Calculated properties

When As1 Rh3 Y1 (space group #107) is calculated with r²SCAN, the σ_abs/V for a small spherical nanoparticle in water at λ = 400–700 nm is 14 μm²/μm³ and the σ_abs/V for a small spherical nanoparticle in water at λ = 700–1350 nm is 4.1 μm²/μm³. When Hf1 Rh1 (space group #62) is calculated with r²SCAN, the σ_abs/V for a small spherical nanoparticle in water at λ = 400–700 nm is 12 μm²/μm³ and the σ_abs/V for a small spherical nanoparticle in water at λ = 700–1350 nm is 5.6 μm²/μm³. When Hf2RhPd5 (space group Pbam) is calculated with r²SCAN, the σ_abs/V for a small spherical nanoparticle in water at λ = 400–700 nm is 6.5 μm²/μm³ and the σ_abs/V for a small spherical nanoparticle in water at λ = 700–1350 nm is 2.0 μm²/μm³. When Au1 Ho1 Ni4 (space group #216) is calculated with r²SCAN, the σ_abs/V for a small spherical nanoparticle in water at λ = 400–700 nm is 20 μm²/μm³ and the σ_abs/V for a small spherical nanoparticle in water at λ = 700–1350 nm is 3.6 μm²/μm³. When Mg3 Pd4 Sn2 (space group #164) is calculated with r²SCAN, the σ_abs/V for a small spherical nanoparticle in water at λ = 400–700 nm is 27 μm²/μm³ and the σ_abs/V for a small spherical nanoparticle in water at λ = 700–1350 nm is 4.0 μm²/μm³. We ran r²SCAN on Al1 Ir1 Zr4 (space group #97) and found that its σ_abs/V for a small spherical nanoparticle in water at λ = 400–700 nm is 17 μm²/μm³ and its σ_abs/V for a small spherical nanoparticle in water at λ = 700–1350 nm is 4.2 μm²/μm³. We ran r²SCAN on C2 Ga1 In1 Zr4 (space group #187) and found that its σ_abs/V for a small spherical nanoparticle in water at λ = 400–700 nm is 15 μm²/μm³ and its σ_abs/V for a small spherical nanoparticle in water at λ = 700–1350 nm is 5.6 μm²/μm³. When As2 Ba1 Ir1 (space group #63) is calculated with r²SCAN, the σ_abs/V for a small spherical nanoparticle in water at λ = 400–700 nm is 19 μm²/μm³ and the σ_abs/V for a small spherical nanoparticle in water at λ = 700–1350 nm is 9.0 μm²/μm³. When Sc1 Zn11 (space group #141) is calculated with r²SCAN, the σ_abs/V for a small spherical nanoparticle in water at λ = 400–700 nm is 7.3 μm²/μm³ and the σ_abs/V for a small spherical nanoparticle in water at λ = 700–1350 nm is 3.2 μm²/μm³. When Pd4 Pt3 Zr1 (space group #71) is calculated with r²SCAN, the σ_abs/V for a small spherical nanoparticle in water at λ = 400–700 nm is 13 μm²/μm³ and the σ_abs/V for a small spherical nanoparticle in water at λ = 700–1350 nm is 3.3 μm²/μm³. When Ca1 Cu3 Ni4 O12 (space group #204) is calculated with r²SCAN+U, the σ_abs/V for a small spherical nanoparticle in water at λ = 400–700 nm is 21 μm²/μm³ and the σ_abs/V for a small spherical nanoparticle in water at λ = 700–1350 nm is 11 μm²/μm³. When Ba3Pd4Sb4 (space group Pmmm) is calculated with r²SCAN+rVV10, the σ_abs/V for a small spherical nanoparticle in water at λ = 400–700 nm is 17 μm²/μm³ and the σ_abs/V for a small spherical nanoparticle in water at λ = 700–1350 nm is 8.5 μm²/μm³.